DFT results

Q: What does PET-OMat-S+D3(BJ) (machine-learned potential) give for a neutral Tl vacancy in Bi1 Cs1 Li1 Tl1 (R3m) (32-atom cell, from the pure elements)?
A: The formation energy is 0.61 eV.

Task: estimate the MACE-MPA-0 (machine-learned potential) result for a neutral Y vacancy in B2 Co1 N2 Ni1 Y2 (P4̄m2) (32-atom cell, from the pure elements).
Answer: formation energy 4.33 eV

Task: estimate the DFT-HSE06 result for a neutral Se vacancy (4-fold site) in GeSe (Cm) (30-atom cell, Ge-rich) (remark: doubtful: it includes the strain energy of another functional's geometry).
Answer: formation energy 1.66 eV

Q: What does revTPSS give for a neutral Cs interstitial in Cr1 Cs2 H6 Mg1 (P3̄m1) (30-atom cell, from the pure elements) (remark: doubtful: it includes the strain energy of another functional's geometry)?
A: The formation energy is 2.40 eV.

Task: estimate the DFT-PBEsol result for a neutral Si interstitial in Ba1 Pd6 Si4 (P6̄m2) (33-atom cell, from the pure elements).
Answer: formation energy 2.18 eV

Task: estimate the DFT (LDA) result for a neutral Au antisite on the I site in Au1 I1 N2 Sr4 (R3̄m) (32-atom cell, from the pure elements) (remark: doubtful: it includes the strain energy of another functional's geometry).
Answer: formation energy 3.35 eV

Task: estimate the PET-OMat-S (machine-learned potential) result for a neutral N vacancy in Al3 N2 O6 Sc3 (C2/m) (28-atom cell, from the pure elements).
Answer: formation energy 4.05 eV

Task: estimate the r²SCAN+SOC result for a neutral S antisite on the Se site in Ge4 S2 Se1 Te1 (R3m) (32-atom cell, from the pure elements) (remark: doubtful: it includes the strain energy of another functional's geometry).
Answer: formation energy -0.01 eV

Q: What does mBEEF give for a neutral Cr vacancy in Cr4 Sc1 Ta1 (F4̄3m) (24-atom cell, from the pure elements)?
A: The formation energy is 3.22 eV.

Q: What does r²SCAN+SOC give for a neutral Pd antisite on the Sc site (8-fold site) in Cu1 Ga1 Pd2 Sc4 (R3̄m) (32-atom cell, from the pure elements)?
A: The formation energy is 0.51 eV.

Q: What does OFR2 give for a neutral Hf vacancy (8-fold site) in Hf2CoCu3Al2 (P3m1) (32-atom cell, from the pure elements) (remark: doubtful: it includes the strain energy of another functional's geometry)?
A: The formation energy is 3.55 eV.

Q: What does HSE06+D3(BJ) give for a neutral Pt vacancy (site 2 of 2) in Ti2Pt2SSe7 (P3m1) (36-atom cell, from the pure elements) (remark: doubtful: it includes the strain energy of another functional's geometry)?
A: The formation energy is 3.85 eV.

Q: What does PET-OMat-S (machine-learned potential) give for a neutral Ge antisite on the Cu site (site 2 of 2) in Cu3 Ge1 La2 (Fmmm) (36-atom cell, from the pure elements)?
A: The formation energy is -1.08 eV.

Task: estimate the DFT-r2SCAN result for a neutral O interstitial in PtNi6Sn (P-6m2) (24-atom cell, from the pure elements).
Answer: formation energy 0.99 eV

Task: estimate the r²SCAN+D4 result for a neutral In vacancy (site 2 of 2) in In2GaAl3N6 (Pm) (24-atom cell, from the pure elements).
Answer: formation energy 5.97 eV

Q: What does MACE-MPA-0 (machine-learned potential) give for a neutral Al vacancy in Al1 As4 Ga2 In1 (I4̄2m) (32-atom cell, from the pure elements)?
A: The formation energy is 2.52 eV.